Simulation summary

DFT-HSE06 predicts that tetragonal CaGa2Al2 in No. 139 (r2SCAN lattice parameters and atomic positions) has a mean Fermi velocity of 9.10 ×10⁵ m/s. PBEsol ΔSCF on HSE06 geometries gives a Ge atom (bonded to 1 H at 1.52 Å and 3 Ge at 2.43 to 2.46 Å; 0.9 Å into the Ge from the interface) in a stack of GeO2/Ge(111) stack (remark: atoms' shifts narrowly missed their lab check; one small model of the interface) a core-level Ge 2p binding-energy shift (relative to the mean line inside the Ge) of -0.02 eV, an initial-state part of the Ge 2p shift (relative to the mean line inside the Ge) of -0.20 eV and a final-state (screening) part of the Ge 2p shift (relative to the mean line inside the Ge) of 0.18 eV. B2GP-PLYP-D3(BJ)//ωB97X-D3(BJ) predicts that gaseous Ru(iPrCp)⁻ (triplet, anion of: (isopropylcyclopentadienyl)ruthenium) (remark: the singlet is spin-contaminated, so the true gap is probably about twice this; a ground state's spin is unsure) has an electronic energy of the singlet relative to the triplet of 0.26 eV. r2SCAN+rVV10 predicts that wurtzite GaN with 8.33% Nd on the cation sublattice (relaxed lattice parameters and positions (zero stress), one Ga44Nd4N48 SQS, no configurational averaging) (remark: not checked against measurements) has an electromechanical coupling kt² of 2.5 %. r2SCAN+rVV10 predicts that lone Ag atom on a substrate-free pristine 1T-HfSe2 single layer (at the first-order saddle point of the penetration path) (remark: the spin state depends on the k-mesh) has a Hirshfeld moment of Ag of 0.00 μB and a net spin moment of 1 μB. HSE06 on r2SCAN geometries predicts that an O atom (bonded to 3 Ga; 1.80 Å from the defect) at an O vacancy holding two H (charge +2; as one H on metal and a hydroxyl; the missing O was bonded to 3 Ga; nearest metals Ga at 1.8 Å, Ga at 1.8 Å, Ga at 2.6 Å, Ga at 3.1 Å and Ga at 3.5 Å) in amorphous Ga2O3 (remark: such values missed their lab check; a learned potential made the glass; the sign means little, as η is near 1) has a quadrupole coupling C_Q of ¹⁷O of 4.06 MHz. rev-vdW-DF2//r2SCAN+rVV10 predicts that the reaction SiCl2(g) → SiCl2* (addition to dangling bonds; the Si atom bridges the two sites) at the two atoms of one dimer (bare Ge and bare Ge) on Si(001)-(2×1) with all other surface sites capped by H (A = 2.36 nm² per surface cell) (remark: not checked against measurements) has a reaction energy (from the separated reactants to the product) of -1.96 eV. r2SCAN-D4//ωB97X-D3(BJ) predicts that the gas-phase dissociative electron attachment e⁻ + ZnMe(nBu) → ZnMe⁻ + nBu (remark: not checked against measurements) has a thermochemical threshold energy at 0 K of 1.97 eV. r2SCAN+rVV10 gives a 6-atom Cu cluster on Ru(0001), with a full layer of H in fcc hollows (lowest-energy geometry found, no chemical reaction with the support) (remark: this method missed its lab check) a binding energy per atom against isolated adatoms (positive if bound) of 0.50 eV, an energy to detach one atom as an isolated adatom of 0.66 eV, an energy per atom relative to the bulk metal of 0.82 eV, a binding energy per atom against free atoms (positive if bound) of 3.31 eV and an energy to split into adsorbed clusters of 3 and 3 atoms of 0.38 eV. transition-state theory on r2SCAN-D4//PBE0-D3(BJ) gives the gas-phase reaction Rh(dmap)3 + NH3 → Rh(NH2)(dmap)2 + Hdmap (dmap: 1-dimethylamino-2-propoxo) (remark: not checked against measurements; the saddle lies below the separated products; the reactants first form a complex; the barrier from the reactants' complex may be much higher) a log10 of the rate per molecule in s⁻¹ under 100 Pa of the co-reactant (200 °C) of 3.6, a log10 of the rate per molecule in s⁻¹ under 100 Pa of the co-reactant (300 °C) of 3.4 and a log10 of the rate per molecule in s⁻¹ under 100 Pa of the co-reactant (400 °C) of 3.3. RPA@PBEsol//r2SCAN+rVV10 gives HF/α-cristobalite SiO2(101) with 4.9 NH2 nm⁻² (associative (non-dissociative) adsorption at 0.61 nm⁻²) (remark: not checked against measurements; the surface is metastable, as it has a lower form) an adsorption energy (negative if bound) of -0.54 eV. DD-PBE0 predicts that interstitial F in amorphous In-Zn oxide (In:Zn = 1:5) (at a site where it rests at charge -1 as a fluoride ion, with F bonded to Zn at 1.98 Å, Zn at 1.98 Å, Fermi level at the conduction band minimum, against ½F2) (remark: a learned potential made the glass; not checked against measurements; one site in one model) has a formation energy (charge -1) of -3.45 eV. DFT-r2SCAN predicts that an In atom (neighbours O at 2.09, 2.13, 2.17 and 2.20 Å; nearest metal In at 3.14 Å; 2.19 Å from the defect) with the most spin in its sphere at an O vacancy (charge +1; the missing O was bonded to 2 In, 1 Ga and 1 Zn; nearest metals In at 2.1 Å, In at 2.2 Å, Ga at 2.4 Å, Zn at 2.5 Å and In at 3.2 Å) in InGaZnO4 (amorphous) (remark: not checked against measurements; a learned potential made the glass; this method's Ga and In couplings were 30 to 70% too small in two measured radicals; the isotropic part lacks core polarization; this form is never the stable one in HSE06) has an isotropic ¹¹⁵In hyperfine coupling of 2495 MHz, a principal ¹¹⁵In hyperfine value (smallest in size) of 2438 MHz, a principal ¹¹⁵In hyperfine value (middle in size) of 2443 MHz and a principal ¹¹⁵In hyperfine value (largest in size) of 2605 MHz. LAK on r2SCAN geometries predicts that an O atom (bonded to 3 In; 3.04 Å from the defect) at an O vacancy holding one H (charge +1; as H on metal; the missing O was bonded to 3 In; nearest metals In at 1.9 Å, In at 2.3 Å, In at 2.4 Å, In at 3.4 Å and In at 4.0 Å) in In2O3 (amorphous) (remark: such values missed their lab check; a learned potential made the glass) has a quadrupole coupling C_Q of ¹⁷O of 4.23 MHz. BEEF-vdW on rescaled rev-vdW-DF2 geometries predicts that substitutional As at the Al site 2.2 Å below the Al/Ir-terminated IrAl(110) surface (remark: the same calculation in rev-vdW-DF2 missed its lab check on pure metals) has a substitution energy (As taken from gaseous AsH3 minus 3/2 H2, Al returned to solid Al) of 2.01 eV and a segregation energy (from the like site 4.4 Å deep, negative if this site is favored) of -0.73 eV. DFT-r2SCAN predicts that an O atom (bonded to 1 Ga and 2 Zn; 3.99 Å from the defect) at an O vacancy (charge +2; the missing O was bonded to 2 Ga and 1 Zn; nearest metals Ga at 1.9 Å, Ga at 2.0 Å, Zn at 2.2 Å, Zn at 3.1 Å and Ga at 3.2 Å) in non-crystalline Ga-Zn oxide of metal composition Ga:Zn = 1:1 (remark: such values missed their lab check; a learned potential made the glass) has a quadrupole coupling C_Q of ¹⁷O of -3.74 MHz and a field-gradient asymmetry η of 0.85. rev-vdW-DF2 predicts that dissociation of adsorbed AlBr2 into AlBr* and Br* on Al-terminated Al3Ti(110) (remark: this method puts whole depositions too far uphill) has a reaction energy (each species adsorbed separately) of 0.33 eV. harmonic transition-state theory on rev-vdW-DF2 gives conversion of the ring species cyclo[C(CHCH2)CHCHCHCH]* to cyclo[C(CHCH)CHCHCHCH]* with release of H* onto Ni(111) (remark: this method missed its lab check on barriers) a log10 of the forward rate constant in s⁻¹ (200 °C) of 7.7, a log10 of the forward rate constant in s⁻¹ (300 °C) of 8.6, a log10 of the forward rate constant in s⁻¹ (400 °C) of 9.2 and a log10 of the backward rate constant in s⁻¹ (300 °C, per site at unit coverages) of 7.8. B2GP-PLYP-D3(BJ)//ωB97X-D3(BJ) predicts that the gas-phase dissociative ionization e⁻ + NiF(acac) → NiF + acac⁺ (rearranged) + 2 e⁻ (acac: acetylacetonato) (remark: not checked against measurements) has a thermochemical threshold energy at 0 K of 12.34 eV. DFT-r2SCAN predicts that cubic Ta in No. 229 (relaxed [111] tensile loading at a fixed hydrostatic pressure of 8 GPa, with the pressurized crystal as the stress and strain reference) has a transverse strain (along [1-10], at 1% tensile strain) of -0.3 %, a transverse strain (along [1-10], at 2.5% tensile strain) of -0.8 %, a transverse strain (along [1-10], at 5% tensile strain) of -1.6 %, a transverse strain (along [1-10], at 7.5% tensile strain) of -2.4 %, a transverse strain (along [1-10], at 8.8% tensile strain) of -3.0 % and a transverse strain (along [1-10], at 10% tensile strain) of -3.5 %. ωB97M-V//ωB97X-D3(BJ) predicts that the gas-phase dissociation Si(NMe2)(OMe)3⁺ → Si(OMe)3⁺ + NMe2 (remark: not checked against measurements) has a dissociation energy at 0 K of 2.72 eV. DFT-HSE06 gives C on N's site in BN in F-43m (charge 0, spin 1/2, about C3v symmetry, nucleus: B with 4 N at 1.56 to 1.57 Å, 2.91 Å from the atom with the most spin, mean of 3 alike) a quadrupole coupling eQVzz/h of ¹¹B of 0.08 MHz, a net spin on the atom (in its Voronoi cell) of -0.002 electrons, a net s spin on the atom (in its PAW sphere) of -0.001 electrons and a net p spin on the atom (in its PAW sphere) of -0.002 electrons. r2SCAN+rVV10 predicts that F2 on Si(100)-(2×1) with each dimer atom capped by a single Cl (associative (non-dissociative) adsorption at 0.85 nm⁻²) (remark: not checked against measurements; at best metastable, as a reacted form is lower in r2SCAN+rVV10) has an adsorption energy (negative if bound) of -0.13 eV. optB88-vdW//rev-vdW-DF2 predicts that the reaction Al(N(CH3)3)* → Al* + N(CH3)3* on Cu(111) (remark: the same calculation in rev-vdW-DF2 missed its lab check) has an activation barrier from the adsorbed reactant of 0.76 eV.